r2SCAN predicts that PtK2S2 (Cmc21, No. 36) has a highest Gamma-point phonon wavenumber of the calculated cell of 351.4 1/cm.